First-principles data

An O atom (bonded to 2 In and 1 Ga; 3.61 Å from the defect) at interstitial H (charge -1; as a hydroxyl; nearest metals Ga at 2.5 Å, Ga at 2.6 Å, In at 2.8 Å, In at 3.0 Å and In at 3.1 Å) in amorphous In-Ga oxide (In:Ga = 1:2) was studied in r²SCAN (remark: not checked against measurements; a learned potential made the glass; metals trap two of the electrons, and in HSE06 such forms are almost never as stable as charge +1; includes a lasting rearrangement of the glass; without the cell's charged background, about 0.2 eV higher per unit of positive charge; with the core hole its sign may differ), where its initial-state chemical shift of the O 1s binding energy from its mean in the defect-free film equals -0.14 eV and its initial-state chemical shift of the O 1s XPS binding energy from the same atom's defect-free value equals -0.09 eV. Within r²SCAN, an O atom (bonded to 4 Zn; 3.99 Å from the defect) at an O vacancy (charge +2; the missing O was bonded to 4 Zn; nearest metals Zn at 2.3 Å, Zn at 2.4 Å, Zn at 2.6 Å, Zn at 3.3 Å and Zn at 3.4 Å) in amorphous Ga-Zn oxide (Ga:Zn = 1:5) (remark: not checked against measurements; a learned potential made the glass; without the cell's charged background, about 0.2 eV higher per unit of positive charge; with the core hole its sign may differ) is found to have an initial-state chemical shift of the O 1s binding energy from its mean in the defect-free film of 0.15 eV and an initial-state chemical shift of the O 1s XPS binding energy from the same atom's defect-free value of 0.06 eV. An O atom (bonded to 4 Zn; 2.92 Å from the defect) at an O vacancy holding one H (charge -1; as H on metal; the missing O was bonded to 3 In and 2 Zn; nearest metals In at 1.8 Å, Zn at 2.1 Å, In at 2.3 Å, In at 2.8 Å and Zn at 2.9 Å) in amorphous In-Zn-O with In:Zn = 1:2 was studied in r²SCAN (remark: not checked against measurements; a learned potential made the glass; it may ionize in a larger cell; metals trap two of the electrons, and in HSE06 such forms are almost never as stable as charge +1; without the cell's charged background, about 0.2 eV higher per unit of positive charge; with the core hole its sign may differ), where its initial-state chemical shift of the O 1s binding energy from its mean in the defect-free film equals 0.22 eV and its initial-state chemical shift of the O 1s XPS binding energy from the same atom's defect-free value equals 0.04 eV. Within r²SCAN, an O atom (bonded to 3 In and 1 Zn; 3.53 Å from the defect) at interstitial H (charge -1; as a hydroxyl; nearest metals Ga at 2.3 Å, In at 2.6 Å, In at 2.8 Å, In at 2.8 Å and Ga at 3.0 Å) in amorphous oxide with a metal composition of In:Ga:Zn = 3:1:2 (remark: not checked against measurements; a learned potential made the glass; it may ionize in a larger cell; metals trap two of the electrons, and in HSE06 such forms are almost never as stable as charge +1; without the cell's charged background, about 0.2 eV higher per unit of positive charge; with the core hole its sign may differ) is found to have an initial-state chemical shift of the O 1s binding energy from its mean in the defect-free film of -0.21 eV and an initial-state chemical shift of the O 1s XPS binding energy from the same atom's defect-free value of -0.07 eV. An O atom (bonded to 3 Ga and 1 Zn; to 3 Ga without the defect; 3.98 Å from the defect) at an O vacancy (charge +2; the missing O was bonded to 4 Zn; nearest metals Zn at 2.3 Å, Zn at 2.5 Å, Zn at 2.7 Å, Zn at 2.7 Å and Ga at 3.3 Å) in amorphous Ga-Zn-O with Ga:Zn = 1:1 was studied in r²SCAN (remark: not checked against measurements; a learned potential made the glass; without the cell's charged background, about 0.2 eV higher per unit of positive charge; with the core hole its sign may differ), where its initial-state chemical shift of the O 1s binding energy from its mean in the defect-free film equals 0.84 eV and its initial-state chemical shift of the O 1s XPS binding energy from the same atom's defect-free value equals 0.52 eV. An O atom (bonded to 3 In and 1 Ga; 3.12 Å from the defect) at interstitial H (charge +1; as a hydroxyl; nearest metals In at 2.3 Å, Ga at 2.4 Å, Ga at 2.7 Å, In at 3.0 Å and In at 3.2 Å) in amorphous In-Ga oxide (In:Ga = 2:1) was studied in r²SCAN (remark: not checked against measurements; a learned potential made the glass; without the cell's charged background, about 0.2 eV higher per unit of positive charge; with the core hole its sign may differ), where its initial-state chemical shift of the O 1s binding energy from its mean in the defect-free film equals 0.80 eV and its initial-state chemical shift of the O 1s XPS binding energy from the same atom's defect-free value equals 0.30 eV. An O atom (bonded to 2 In and 2 Zn; 3.38 Å from the defect) at an O vacancy with one H 3.9 Å away (charge -1; as H on metal; the missing O was bonded to 1 In, 2 Ga and 1 Zn; the metals nearest to the vacant site are Ga at 1.8 Å, In at 2.0 Å, In at 2.2 Å, Zn at 2.5 Å and In at 3.2 Å) in amorphous oxide with a metal composition of In:Ga:Zn = 1:2:1 was studied in r²SCAN (remark: not checked against measurements; a learned potential made the glass; the structure isn't a minimum in HSE06; metals trap two of the electrons, and in HSE06 such forms are almost never as stable as charge +1; without the cell's charged background, about 0.2 eV higher per unit of positive charge; with the core hole its sign may differ), where its initial-state chemical shift of the O 1s binding energy from its mean in the defect-free film equals -0.48 eV and its initial-state chemical shift of the O 1s XPS binding energy from the same atom's defect-free value equals -0.37 eV. An O atom (bonded to 3 In and 1 Zn; 3.77 Å from the defect) at interstitial H (charge +1; as a hydroxyl; nearest metals Ga at 2.5 Å, Zn at 2.6 Å, Ga at 2.7 Å, In at 2.7 Å and In at 2.8 Å) in amorphous oxide with a metal composition of In:Ga:Zn = 1:1:2 was studied in r²SCAN (remark: not checked against measurements; a learned potential made the glass; includes a lasting rearrangement of the glass; without the cell's charged background, about 0.2 eV higher per unit of positive charge; with the core hole its sign may differ), where its initial-state chemical shift of the O 1s binding energy from its mean in the defect-free film equals -0.03 eV and its initial-state chemical shift of the O 1s XPS binding energy from the same atom's defect-free value equals 0.21 eV. Within r²SCAN, an O atom (bonded to 1 In, 1 Ga and 2 Zn; 3.53 Å from the defect) at an O vacancy (charge 0; the missing O was bonded to 1 Ga and 3 Zn; nearest metals Zn at 1.7 Å, Zn at 1.7 Å, Zn at 1.9 Å, Ga at 2.1 Å and Ga at 3.3 Å) in amorphous oxide with a metal composition of In:Ga:Zn = 1:3:6 (remark: not checked against measurements; a learned potential made the glass; with the core hole its sign may differ) is found to have an initial-state chemical shift of the O 1s binding energy from its mean in the defect-free film of 0.04 eV and an initial-state chemical shift of the O 1s XPS binding energy from the same atom's defect-free value of -0.24 eV. Within r²SCAN, an O atom (bonded to 2 In and 1 Ga; 2.83 Å from the defect) at interstitial H (charge -1; as a hydroxyl; nearest metals Zn at 2.4 Å, Ga at 2.5 Å, Ga at 2.5 Å, Ga at 2.6 Å and Zn at 3.3 Å) in amorphous oxide with a metal composition of In:Ga:Zn = 2:1:3 (remark: not checked against measurements; a learned potential made the glass; metals trap two of the electrons, and in HSE06 such forms are almost never as stable as charge +1; includes a lasting rearrangement of the glass; without the cell's charged background, about 0.2 eV higher per unit of positive charge; with the core hole its sign may differ) is found to have an initial-state chemical shift of the O 1s binding energy from its mean in the defect-free film of -0.06 eV and an initial-state chemical shift of the O 1s XPS binding energy from the same atom's defect-free value of -0.13 eV. Within r²SCAN, an O atom (bonded to 1 In and 2 Ga; 3.96 Å from the defect) at an O vacancy holding one H (charge -1; as H on metal; the missing O was bonded to 1 In and 2 Ga; nearest metals Ga at 1.7 Å, In at 1.9 Å, Ga at 2.1 Å, Ga at 3.1 Å and Ga at 3.6 Å) in amorphous In-Ga-O with In:Ga = 1:5 (remark: not checked against measurements; a learned potential made the glass; metals trap two of the electrons, and in HSE06 such forms are almost never as stable as charge +1; without the cell's charged background, about 0.2 eV higher per unit of positive charge; with the core hole its sign may differ) is found to have an initial-state chemical shift of the O 1s binding energy from its mean in the defect-free film of -0.17 eV and an initial-state chemical shift of the O 1s XPS binding energy from the same atom's defect-free value of 0.04 eV. Within r²SCAN, an O atom (bonded to 4 Zn; 3.32 Å from the defect) at an O vacancy holding one H (charge +1; as H on metal; the missing O was bonded to 4 Zn; nearest metals Zn at 1.9 Å, Zn at 1.9 Å, Zn at 2.1 Å, Zn at 2.6 Å and Zn at 3.2 Å) in amorphous In-Zn-O with In:Zn = 1:5 (remark: not checked against measurements; a learned potential made the glass; without the cell's charged background, about 0.2 eV higher per unit of positive charge; with the core hole its sign may differ) is found to have an initial-state chemical shift of the O 1s binding energy from its mean in the defect-free film of 0.04 eV and an initial-state chemical shift of the O 1s XPS binding energy from the same atom's defect-free value of 0.04 eV. Within r²SCAN, an O atom (bonded to 1 In and 2 Zn; to 1 In and 3 Zn without the defect; 2.97 Å from the defect) at interstitial H (charge -1; as H on metal; nearest metals Zn at 1.6 Å, Zn at 1.7 Å, Zn at 2.0 Å, Zn at 2.6 Å and Zn at 3.4 Å) in amorphous In-Zn-O with In:Zn = 1:3 (remark: not checked against measurements; a learned potential made the glass; usually not the lowest form at this charge; without the cell's charged background, about 0.2 eV higher per unit of positive charge; with the core hole its sign may differ) is found to have an initial-state chemical shift of the O 1s binding energy from its mean in the defect-free film of -0.28 eV and an initial-state chemical shift of the O 1s XPS binding energy from the same atom's defect-free value of -0.01 eV. Within r²SCAN, an O atom (bonded to 2 In, 1 Ga and 1 Zn; 3.23 Å from the defect) at interstitial H (charge +1; as a hydroxyl; nearest metals Ga at 2.6 Å, In at 2.7 Å, In at 2.7 Å, Ga at 3.0 Å and Zn at 3.4 Å) in amorphous InGaZnO4 (remark: not checked against measurements; a learned potential made the glass; includes a lasting rearrangement of the glass; without the cell's charged background, about 0.2 eV higher per unit of positive charge; with the core hole its sign may differ) is found to have an initial-state chemical shift of the O 1s binding energy from its mean in the defect-free film of 0.14 eV and an initial-state chemical shift of the O 1s XPS binding energy from the same atom's defect-free value of -0.21 eV. An O atom (bonded to 3 Ga; 2.48 Å from the defect) at an O vacancy (charge +2; the missing O was bonded to 4 Ga; nearest metals Ga at 2.1 Å, Ga at 2.1 Å, Ga at 2.3 Å, Ga at 2.4 Å and Ga at 3.1 Å) in glassy Ga2O3 was studied in r²SCAN (remark: not checked against measurements; a learned potential made the glass; without the cell's charged background, about 0.2 eV higher per unit of positive charge; with the core hole its sign may differ), where its initial-state chemical shift of the O 1s binding energy from its mean in the defect-free film equals 0.81 eV and its initial-state chemical shift of the O 1s XPS binding energy from the same atom's defect-free value equals 0.87 eV. Within r²SCAN, an O atom (bonded to 3 In and 1 Zn; 3.96 Å from the defect) at interstitial H (charge +1; as a hydroxyl; nearest metals In at 2.6 Å, In at 2.6 Å, In at 2.8 Å, Zn at 2.9 Å and Zn at 3.1 Å) in amorphous In-Zn-O with In:Zn = 1:1 (remark: not checked against measurements; a learned potential made the glass; without the cell's charged background, about 0.2 eV higher per unit of positive charge; with the core hole its sign may differ) is found to have an initial-state chemical shift of the O 1s binding energy from its mean in the defect-free film of 0.03 eV and an initial-state chemical shift of the O 1s XPS binding energy from the same atom's defect-free value of 0.22 eV. Within r²SCAN, an O atom (bonded to 3 Ga; 3.56 Å from the defect) at an O vacancy holding two H (charge +2; as one H on metal and a hydroxyl; the missing O was bonded to 3 Ga; nearest metals Ga at 1.8 Å, Ga at 1.8 Å, Ga at 2.5 Å, Ga at 3.3 Å and Ga at 3.4 Å) in amorphous Ga-Zn-O with Ga:Zn = 5:1 (remark: not checked against measurements; a learned potential made the glass; without the cell's charged background, about 0.2 eV higher per unit of positive charge; with the core hole its sign may differ) is found to have an initial-state chemical shift of the O 1s binding energy from its mean in the defect-free film of 0.07 eV and an initial-state chemical shift of the O 1s XPS binding energy from the same atom's defect-free value of 0.05 eV. Within r²SCAN, an O atom (bonded to 3 In and 1 Ga; 2.64 Å from the defect) at interstitial H (charge -1; as H on metal; nearest metals Ga at 1.6 Å, Ga at 2.9 Å, In at 2.9 Å, In at 3.0 Å and Ga at 3.2 Å) in amorphous In-Ga-O with In:Ga = 3:1 (remark: not checked against measurements; a learned potential made the glass; usually not the lowest form at this charge; without the cell's charged background, about 0.2 eV higher per unit of positive charge; with the core hole its sign may differ) is found to have an initial-state chemical shift of the O 1s binding energy from its mean in the defect-free film of -0.18 eV and an initial-state chemical shift of the O 1s XPS binding energy from the same atom's defect-free value of -0.21 eV. Within r²SCAN, an O atom (bonded to 1 Ga and 3 Zn; to 1 Ga and 2 Zn without the defect; 3.71 Å from the defect) at interstitial H (charge +1; as a hydroxyl; nearest metals Ga at 2.4 Å, Ga at 2.4 Å, Zn at 2.4 Å, Ga at 2.8 Å and Zn at 3.1 Å) in amorphous oxide with a metal composition of In:Ga:Zn = 1:4:1 (remark: not checked against measurements; a learned potential made the glass; without the cell's charged background, about 0.2 eV higher per unit of positive charge; with the core hole its sign may differ) is found to have an initial-state chemical shift of the O 1s binding energy from its mean in the defect-free film of 0.51 eV and an initial-state chemical shift of the O 1s XPS binding energy from the same atom's defect-free value of 0.59 eV. An O atom (bonded to 2 In and 1 Zn; 2.97 Å from the defect) at an O vacancy (charge 0; the missing O was bonded to 2 Ga and 1 Zn; nearest metals Ga at 0.9 Å, Ga at 2.0 Å, Zn at 2.2 Å, Zn at 2.9 Å and Ga at 3.2 Å) in amorphous In-Ga-Zn oxide (In:Ga:Zn = 2:3:1) was studied in r²SCAN (remark: not checked against measurements; a learned potential made the glass; includes a lasting rearrangement of the glass; with the core hole its sign may differ), where its initial-state chemical shift of the O 1s binding energy from its mean in the defect-free film equals -0.39 eV and its initial-state chemical shift of the O 1s XPS binding energy from the same atom's defect-free value equals 0.17 eV. Within r²SCAN, an O atom (bonded to 2 In and 1 Ga; 3.02 Å from the defect) at an O vacancy (charge +2; the missing O was bonded to 3 In and 1 Ga; nearest metals In at 2.3 Å, Ga at 2.4 Å, In at 2.6 Å, In at 2.8 Å and In at 3.8 Å) in amorphous In-Ga-O with In:Ga = 1:1 (remark: not checked against measurements; a learned potential made the glass; without the cell's charged background, about 0.2 eV higher per unit of positive charge; with the core hole its sign may differ) is found to have an initial-state chemical shift of the O 1s binding energy from its mean in the defect-free film of 0.58 eV and an initial-state chemical shift of the O 1s XPS binding energy from the same atom's defect-free value of 0.39 eV. Within r²SCAN, an O atom (bonded to 2 In, 1 Ga and 1 Zn; 3.91 Å from the defect) at interstitial H (charge -1; as H on metal; nearest metals Zn at 1.7 Å, Zn at 1.7 Å, In at 3.2 Å, In at 3.2 Å and Zn at 3.5 Å) in amorphous oxide with a metal composition of In:Ga:Zn = 2:1:2 (remark: not checked against measurements; a learned potential made the glass; usually not the lowest form at this charge; without the cell's charged background, about 0.2 eV higher per unit of positive charge; with the core hole its sign may differ) is found to have an initial-state chemical shift of the O 1s binding energy from its mean in the defect-free film of 0.04 eV and an initial-state chemical shift of the O 1s XPS binding energy from the same atom's defect-free value of 0.02 eV. Within r²SCAN, an O atom (bonded to 3 In; 3.91 Å from the defect) at an O vacancy holding one H (charge +1; as H on metal; the missing O was bonded to 3 In; nearest metals In at 2.1 Å, In at 2.2 Å, In at 2.3 Å, In at 3.1 Å and In at 3.2 Å) in glassy In2O3 (remark: not checked against measurements; a learned potential made the glass; without the cell's charged background, about 0.2 eV higher per unit of positive charge; with the core hole its sign may differ) is found to have an initial-state chemical shift of the O 1s binding energy from its mean in the defect-free film of 0.11 eV and an initial-state chemical shift of the O 1s XPS binding energy from the same atom's defect-free value of 0.32 eV. Within r²SCAN, an O atom (bonded to 1 Ga and 3 Zn; 3.15 Å from the defect) at an O vacancy holding one H (charge -1; as H on metal; the missing O was bonded to 1 Ga and 2 Zn; nearest metals Zn at 1.3 Å, Zn at 2.0 Å, Ga at 2.7 Å, Ga at 3.2 Å and Ga at 3.4 Å) in amorphous Ga-Zn-O with Ga:Zn = 1:2 (remark: not checked against measurements; a learned potential made the glass; metals trap two of the electrons, and in HSE06 such forms are almost never as stable as charge +1; without the cell's charged background, about 0.2 eV higher per unit of positive charge; with the core hole its sign may differ) is found to have an initial-state chemical shift of the O 1s binding energy from its mean in the defect-free film of 0.13 eV and an initial-state chemical shift of the O 1s XPS binding energy from the same atom's defect-free value of -0.23 eV.